DFT results

When monoclinic Zr5N6 (C2/m) is calculated with DFT (r2SCAN), the resistivity times mean free path along worst axis is 18.5 ×10⁻¹⁶ Ω m².

We ran r2SCAN+rVV10 shifted to the HSE06 gap on Bi2HgF12 (P-1) and found that its refractive index at 589 nm (at 44° from a) is 1.69, its refractive index at 589 nm (at 53° from b) is 1.71 and its refractive index at 589 nm (at 52° from c) is 1.72.

When Cr2AlB2 (Cmmm) is calculated with r2SCAN+SOC, the orbital moments (spins along [−0.07 1 0], Cr) is 0.003 μB and the orbital moments (spins along [1 0 0], Cr) is 0.003 μB.

When monoclinic CrRu5 (Cm) is calculated with DFT (r2SCAN), the elastic constant (C46) is 4.4 GPa.

We ran r2SCAN+U on trigonal LaCrUO6 (P-31c) and found that its hole mass (in the ab plane) is 3.6 m_e.

When orthorhombic Ta2Nb3Mo (Cmmm) is calculated with DFT (r2SCAN), the plasma frequency is 6.69 eV, the rms Fermi velocity is 5.09 ×10⁵ m/s, the resistivity times mean free path is 6.07 ×10⁻¹⁶ Ω m², the lowest plasma frequency is 6.20 eV, the highest plasma frequency is 7.59 eV and the resistivity times mean free path along best axis is 4.84 ×10⁻¹⁶ Ω m².

When Zr3Mn8Zn (P3m1) is calculated with DFT (r2SCAN), the elastic constant (C11) is 169 GPa, the elastic constant (C12) is 31.2 GPa, the elastic constant (C13) is 28.8 GPa, the elastic constant (C33) is 181 GPa, the elastic constant (C44) is 46.0 GPa and the elastic constant (C14) is 2.5 GPa.

We ran DFT (r2SCAN) on tetragonal Ti4VSiSb2 (I4/mcm) and found that its quadrupole coupling size (V) is 4.49 MHz, its highest NQR line (V) is 0.961 MHz, its field gradient Vzz (Si) is 3.66 ×10²¹ V/m², its field gradient's asymmetry (Si) is 0.01, its field gradient Vzz (Sb) is 11.2 ×10²¹ V/m² and its field gradient's asymmetry (Sb) is 0.50.

We ran DFT (r2SCAN) on orthorhombic La5PtAg2 (Pbam) and found that its interband ε2 (3 eV) is 7.4 and its interband ε2 (5 eV) is 6.4.

We ran DFT (r2SCAN) on tetragonal BaAl3Ge (I4mm) and found that its mean interband ε2 from 800 to 2500 nm is 28.

We ran DFT (r2SCAN) on Hf4InC2S (P-6m2) and found that its permittivity at 633 nm (ε1) is 3.4 and its permittivity at 633 nm (ε2) is 16.

When tetragonal CsCaICl2 (P4/mmm) is calculated with r2SCAN+rVV10, the field gradient Vzz (Cs) is 3.10 ×10²¹ V/m², the field gradient's asymmetry (Cs) is 0.00, the quadrupole coupling size (Cs) is 0.257 MHz, the highest NQR line (Cs) is 0.055 MHz, the field gradient Vzz (Ca) is 2.04 ×10²¹ V/m² and the field gradient's asymmetry (Ca) is 0.00.

When trigonal Hf4CP2N (P-3m1) is calculated with DFT (r2SCAN), the electrons per atom (filled shells, N 2p) is 4.1 and the band centre from the Fermi level (filled shells, N 2p) is -5.42 eV.

We ran r2SCAN+rVV10 on orthorhombic BaYAuTe2Se (Cmcm) and found that its band centre from the valence band top (filled shells, Te 5s) is -11.02 eV, its electrons per atom (filled shells, Te 5p) is 4.9, its band centre from the valence band top (filled shells, Te 5p) is -2.47 eV, its electrons per atom (filled shells, Se 4p) is 4.9 and its band centre from the valence band top (filled shells, Se 4p) is -3.23 eV.

We ran DFT (r2SCAN) on monoclinic Y4AsP2S (P2/m) and found that its mean Bader charge (Y) is 1.83 e, its mean Bader charge (As) is -1.86 e, its mean Bader charge (P) is -1.96 e and its mean Bader charge (S) is -1.55 e.

We ran DFT (r2SCAN) on orthorhombic ScZrGa4 (Imm2) (remark: metallic, and in good metals electrons carry most of the heat) and found that its bulk over shear modulus is 1.58, its longitudinal sound speed is 5.42 km/s, its transverse sound speed is 3.17 km/s, its mean sound speed is 3.52 km/s, its Debye temperature is 404 K and its minimum lattice thermal conductivity is 0.97 W/(m K).

When cubic Ho2(CO3)3 (I2_13) is calculated with DFT (r2SCAN), the mean Bader charge (Ho) is 2.31 e, the mean Bader charge (C) is 2.39 e and the mean Bader charge (O) is -1.31 e.

We ran DFT (r2SCAN) on rhombohedral CaLaY2 (R3m) and found that its unscreened plasma energy of free electrons is 1.83 eV, its least unscreened plasma energy over polarisations is 1.75 eV, its lowest plasmon is 6.12 eV, its plasmonic quality −ε1/ε2 at 633 nm is 0.28, its sunlight absorbed by an opaque piece is 40 % and its daylight through a 10 nm film is 27 %.

When monoclinic C7H16ClNO4 (P2_1) is calculated with r2SCAN+rVV10, the elastic constant (C46) is -0.2 GPa.

When SmCr2B6 (Immm) is calculated with DFT (r2SCAN), the bulk modulus is 205 GPa.

We ran DFT (r2SCAN) on Ce3Pt3InSn2 (Amm2) and found that its sizes of spin moments (with spin-orbit coupling, Ce) is 0.91 μB.

We ran hybrid DFT (HSE06) on YAuS2 (R-3m) and found that its calculated least direct gap is 3.51 eV, its calculated band gap with spin-orbit coupling is 2.59 eV and its calculated least direct gap with spin-orbit coupling is 3.42 eV.

We ran DFT (r2SCAN) on orthorhombic Y3ScSn2C (Immm) and found that its electrons per atom (filled shells, Y 4d) is 1.9, its electrons per atom (filled shells, Sc 3d) is 1.7, its band centre from the Fermi level (filled shells, Sc 3d) is -2.24 eV, its electrons per atom (filled shells, Sn 5s) is 1.4, its band centre from the Fermi level (filled shells, Sn 5s) is -7.49 eV and its electrons per atom (filled shells, Sn 5p) is 3.3.

We ran r2SCAN shifted to the HSE06 gap on rhombohedral ordered Cd0.5Zn0.5S (R3m) and found that its refractive index at 589 nm (across c) is 2.42 and its refractive index at 589 nm (along c) is 2.46.